clean Si(100)-p(2×2) with buckled dimers, surface Si atom (bonded to 3 Si, and to In of the adsorbate; 0.1 Å below the adsorbate-free surface's top heavy atom) beside intact adsorbed InMe3, coverage 0.85 per nm² by r2SCAN ΔSCF on r2SCAN+rVV10 geometries (remark: its lab check passed, but had no case like this; at best metastable, as a reacted form is lower) → Si 2p3/2 core-level binding energy (CLBE, from the surface's pre-adsorption vacuum level, aligned to one measured peak) 103.66 eV, silicon 2p3/2 core-electron binding energy shift (ΔCEBE) from the same level in the substrate -0.59 eV, Si 2p3/2 BE shift from the substrate line (initial-state part only) -0.51 eV, Si 2p3/2 final-state shift vs. the substrate line -0.08 eV